Computed values

Y4RuNi3 in P4/mmm, tetragonal, (110) face, 7.1 Å thick
functional: r2SCAN+rVV10
remark: doubtful: it includes the strain energy of another functional's geometry
surface formation energy: 1.61 J/m^2

Sc6PtTe2 in P-62m
functional: PBEsol
B_0: 83 GPa

Ta4Nb4CN3 in P3m1, trigonal, neutral N vacancy defect (site 2 of 3), 48 atoms/cell
functional: HISS
electronic DOS in a window of about ±0.4 eV centered on the Fermi energy: 0.377 states/eV per atom

magnesium bismuthide, (0001)-oriented film, about 14 Å thick, with arsenic in place of the outermost bismuth
functional: r2SCAN
computed bandgap energy: 0.76 eV

InGa3Al2N6 in Pmm2, orthorhombic
functional: PBEsol
computed maximum gap around the Fermi energy: 1.429 eV
computed E_LUMO − E_HOMO: 1.429 eV

LaAlPb2 in P-3m1, trigonal
functional: LDA
remark: doubtful: this method may have relaxed the cell to another structure than the given one
volume per atom: 28.1 Å3/atom

Mo2RhNi in I4/mmm, tetragonal, (100) face, 7.5 Å thick
functional: MACE-MPA-0 (machine-learned potential)
surface formation energy: 2.53 J/m^2

LaTaN2O in Fmm2, Ge substituting for N (4-fold site), 1 in 12
functional: SOGGA
remark: doubtful: it includes the strain energy of another functional's geometry
substitution energy: 5.64 eV

Ca2VO3 in Immm, orthorhombic, neutral Ca vacancy defect, 36 atoms/cell
functional: r2SCAN0
computed maximum gap around the Fermi energy: 3.762 eV
computed E_LUMO − E_HOMO: 3.762 eV
total spin moment per cell: 2 Bohr magnetons
largest atomic spin magnetic moment: 2.464 Bohr magnetons

SrPb2Te3 in P-3m1, trigonal, neutral Te vacancy defect (next to 3 Pb and 3 Sr), pure-element reservoirs, 24-atom supercell
functional: HSE06
formation enthalpy: 3.08 eV

Hf2S3Se in Pm, neutral Hf interstitial, 24-atom cell, from the pure elements
functional: HSE06+D3(BJ)
remark: doubtful: it includes the strain energy of another functional's geometry
formation enthalpy: -0.91 eV

In4GaPAs4 in Cm, monoclinic
functional: r2SCAN
formation energy per atom: -0.39 eV atom⁻¹

Rb2PtH6 in Fm-3m, cubic, neutral Rb vacancy defect, 36 atoms/cell
functional: HSE06
computed maximum gap around the Fermi energy: 4.651 eV
computed E_LUMO − E_HOMO: 0.000 eV
total spin moment per cell: 1 Bohr magnetons
largest atomic spin magnetic moment: 0.024 Bohr magnetons

Ca2Ag in Pnma, (110) surface, 5.3 Å film
functional: PBEsol
E_vac − E_F: 2.86 eV

Ba2MgP2 in Ibam, orthorhombic, O incorporated on the P sublattice, 1/12 substitution
functional: r2SCAN+D3(BJ)-ATM
substitution energy: -1.15 eV

SnPt2SSe5 in P3m1, trigonal, neutral Se vacancy defect (site 2 of 5), 36 atoms/cell
functional: HISS
computed maximum gap around the Fermi energy: 0.237 eV
computed E_LUMO − E_HOMO: 0.237 eV

Ca2Zn7Ga in P-4m2, tetragonal, neutral Ga interstitial, 30 atoms/cell
functional: r2SCAN
electronic DOS in a window of about ±0.4 eV centered on the Fermi energy: 0.371 states/eV per atom

MgCd6ZnSe8 in I-4m2, tetragonal, Sb incorporated on the Se sublattice (next to 3 Cd and 1 Mg), 1/16 substitution
functional: r2SCAN+rVV10
remark: doubtful
computed maximum gap around the Fermi energy: 0.439 eV

ZrTiZnGa in I-4m2, tetragonal, (100) face, 8.3 Å thick
functional: PBEsol
computed bandgap energy: 0.00 eV

Nb2WMoSe8 in P3m1, Bi substituting for Nb (site 1 of 2), 1 in 8
functional: PBEsol+DMFT
maximum dynamically screened moment of a d shell in the paramagnetic state: 0.258 Bohr magnetons
maximum short-time (τ = 0) d-shell moment: 1.774 Bohr magnetons

Ag2AsSe3 in Imm2, orthorhombic, (010) face, 12.0 Å thick
functional: HSE06
computed bandgap energy: 0.00 eV

Rh2NiGa3 in P4/mmm, tetragonal, (110) face, 8.5 Å thick
functional: PBEsol
surface formation energy: 1.33 J/m^2

Rh5Ni in P4/mmm, tetragonal, (110) face, 3.8 Å thick
functional: vdW-DF2
remark: doubtful: it includes the strain energy of another functional's geometry
surface formation energy: 1.84 J/m^2

Au3Sb2 in P-3m1, trigonal, (0001) face, 8.2 Å thick
functional: r2SCAN
E_vac − E_F: 4.42 eV

Ti6NbMoCo4 in I4/mmm, tetragonal
functional: AM05
formation energy per atom: -0.27 eV atom⁻¹

Fe14AlSi in P4/mmm, tetragonal, neutral Fe vacancy defect (site 5 of 5), pure-element reservoirs, 32-atom supercell
functional: MACE-MPA-0 (machine-learned potential)
formation enthalpy: 1.70 eV

FeV2O4 in Fd-3m
functional: PBEsol+U
electronic DOS in a window of about ±0.4 eV centered on the Fermi energy: 0.489 states/eV per atom
largest atomic spin magnetic moment: 4.038 Bohr magnetons

Ga6P2AsSb3 in P1, neutral Ga interstitial, 24-atom cell, from the pure elements
functional: optB88-vdW
remark: doubtful: it includes the strain energy of another functional's geometry
formation enthalpy: 1.87 eV

MgRuCoSi in F-43m, cubic, (110) face, 6.2 Å thick
functional: BEEF-vdW
remark: doubtful: it includes the strain energy of another functional's geometry
surface formation energy: 1.73 J/m^2

Ru3Ir2NiAl2, (110)-oriented film, ≈8-Å-thick layer with the outermost Al substituted by Ga, indices in the ordered crystal's lattice basis
functional: TASK
E_vac − E_F: 4.75 eV

Pt6Cu3NiAl6 in I4mm, tetragonal
functional: r2SCAN
formation energy per atom: -0.52 eV atom⁻¹

TiW3 in R-3m, rhombohedral, (0001) face, 4.6 Å thick
functional: WC
remark: doubtful: it includes the strain energy of another functional's geometry
surface formation energy: 3.74 J/m^2